DFT results

EAM (force field) predicts that Co<sub>2</sub>Ni<sub>2</sub>Pd<sub>3</sub> in R3m has a bulk modulus of 169 GPa.
DFT-PBEsol predicts that Be<sub>4</sub>CdS<sub>3</sub>Te<sub>2</sub> in Imm2 has a bulk modulus of 72 GPa.
DFT-r2SCAN predicts that AlCSc<sub>2</sub>Y in P4/mmm has a bulk modulus of 97 GPa.
r²SCAN+D3(BJ) gives BrCl<sub>2</sub>I in P-1 a bulk modulus of 10 GPa.